Simulation summary

Within PBE, chalcopyrite copper aluminum diselenide is found to have a lowest Γ-point phonon frequency excluding acoustic modes (imaginary reported as negative) of 59.37 cm-1.